Calculations on CaMn3Cu2 in P6/mmm, No. 191 with r²SCAN yield an energy of formation of 0.02 eV per atom. With r2SCAN+rVV10, we obtain for Al4Ge3SiSe4 in Pm, No. 6 an energy of formation of -0.57 eV per atom. Calculations on Mo2Te3 in P-1, No. 2 with r2SCAN+rVV10 yield an energy of formation of -0.13 eV per atom. Calculations on Nb5Co3 in Im-3m, No. 229 with r²SCAN yield an energy of formation of -0.06 eV per atom. Calculations on RhVS4 in P4_1, No. 76 with r2SCAN+rVV10 yield an energy of formation of -0.78 eV per atom. With r²SCAN, we obtain for Pa2AlC2 in P4/nmm, No. 129 an energy of formation of -0.46 eV per atom. With r2SCAN+rVV10, we obtain for TaAl in Fd-3m, No. 227 an energy of formation of 0.02 eV per atom. Experiment gives TaAl (phase not stated) a formation enthalpy of -19.2 kcal/mol (298 K). Calculations on InSn2Te in P-3m1, No. 164 with r²SCAN yield an energy of formation of -0.22 eV per atom. With r²SCAN, we obtain for Ni4PdPt in Pmm2, No. 25 an energy of formation of -0.04 eV per atom. With r2SCAN+U, we obtain for CuMgV2O6 in P-1, No. 2 an energy of formation of -2.28 eV per atom. Calculations on CoHfS3 in P21/m with r2SCAN+rVV10 yield an energy of formation of -1.25 eV per atom. With r2SCAN+rVV10, we obtain for VAg2As2 in C2/m, No. 12 an energy of formation of -0.05 eV per atom.